bare A face of GaAs(111) reconstructed with 2×2 periodicity, neutral Sb atom on As's site, 1.66 nm² surface cell | RPBE//r²SCAN+rVV10 (remark: r2SCAN+rVV10 missed its lab check) | E$_{seg}$(L6→L2, fourfold), negative for favourable segregation -0.11 eV | energy of segregation from the sixth to the second atomic layer at a threefold site, negative when favourable -0.24 eV | ΔE(6→4), negative when favorable -0.07 eV
clean β2(2×4) reconstruction of InAs(001), neutral Ga atom on In's site, 2.96 nm² surface cell | rev-vdW-DF2//r²SCAN+rVV10 (remark: r2SCAN+rVV10 missed its lab check) | E$_{seg}$(L6→L2, fourfold), negative for favourable segregation 0.16 eV | energy of segregation from the sixth to the second atomic layer at a threefold site, negative when favourable 0.10 eV | ΔE(6→4), negative when favorable -0.02 eV